Computed values

The Ta interstitial in diamond cubic Si (charge +1, spin 1, about C3v symmetry, nucleus: Si with 4 Si at 2.35 to 2.36 Å, 4.52 Å from the atom with the most spin, mean of 3 alike) was studied in r²SCAN on HSE06 geometries (remark: the ground state is unsure; sensitive to the k-mesh; the isotropic part lacks core polarization), where its isotropic ²⁹Si hyperfine coupling a equals 4.23 MHz and its axial ²⁹Si hyperfine coupling b (A∥ = a + 2b) equals 0.32 MHz.